1. ZnCd$_2$MgS$_4$ (space group Pm, monoclinic), neutral Cd antisite on the Zn site, 32-atom supercell, referenced to the pure elements: SevenNet-l3i5 (machine-learned potential) E$_f$ 0.23 eV
2. TiNbRu2 (space group P4/mmm), Ag substituting for Ti, under +1% of biaxial strain in the (001) plane, 12.5% Ag: PBE+rVV10L (remark: doubtful) density of states within about 0.4 eV of the Fermi energy 0.675 states/eV per atom
3. AlGaN$_2$ (11-20) surface (space group R3m, rhombohedral), 6.3 Å thick: DFT-HSE06 calculated band-gap energy 3.23 eV
4. CdHfO3 (space group R3c), (11-20) surface, 8.3 Å film: DFT-PBEsol average nearest-neighbor distance ⟨d$_{NN}$⟩ 2.045 Å, slab thickness between the outermost nuclei 7.306 Å, closest atom–atom distance 1.929 Å
5. CuRbTe (100) surface (space group P4/nmm, tetragonal), 4.7 Å thick: HSEsol electron affinity χ 1.71 eV
6. NaNCO (11-20) surface (space group R3m, rhombohedral), 3.5 Å thick: DFT-PBE electron affinity χ 1.64 eV
7. Sn$_4$S$_5$Se$_3$ (space group R3m, rhombohedral): DFT (LDA) harmonic average of the effective mass of holes over crystal directions 0.989 m₀
8. AlGa$_4$InN$_6$ (space group P3m1, trigonal), Fe dopant on a Ga site (site 2 of 4), Fe doping level: 8.33%: DFT-HSE06 calculated max. energy gap near E$_F$ 2.273 eV, calculated gap between the highest occupied and lowest unoccupied levels 2.273 eV, total spin moment m$_s$ of the cell 5 μ_B, highest spin magnetic moment among all atomic sites 4.029 μ_B
9. Ta2NbN3 (space group Imm2), (010) surface, 13.5 Å film: PW91 (remark: doubtful: it includes the strain energy of another functional's geometry) specific surface energy 3.19 J/m²
10. MoHfO$_5$ (010) surface (space group Cm, monoclinic), 5.7 Å thick: DFT-r2SCAN average nearest-neighbor distance ⟨d$_{NN}$⟩ 1.825 Å, slab thickness between the outermost nuclei 6.127 Å, closest atom–atom distance 1.680 Å
11. ZnSnSe$_2$ (space group R3m, rhombohedral), two-dimensional crystal, 3 monolayers: r2SCAN+D3(BJ) energy of cleavage 0.41 J/m²
12. TaScO$_4$ (space group I-4m2, tetragonal), F dopant on an O site (next to 1 Sc and 2 Ta), F doping level: 12.5%: mBJ (remark: doubtful) total spin moment m$_s$ of the cell 0.440 μ_B, highest spin magnetic moment among all atomic sites 0.198 μ_B